Computed values

* pristine Ir(111), surface Ir atom (bonded to 9 Ir, and to C and Mg of the adsorbate; 0.1 Å above the adsorbate-free surface's top heavy atom) beside intact adsorbed MgCp2, θ = 0.98 nm⁻²: r2SCAN+rVV10 (remark: partly dissociated, with a bond stretched by over 18%) lower end of the Ir–Ir bond-length range 2.73 Å, max. Ir-Ir bond distance 2.78 Å, length of the Ir-C bond to the adsorbed species 2.20 Å, length of the Ir-Mg bond to the adsorbed species 3.21 Å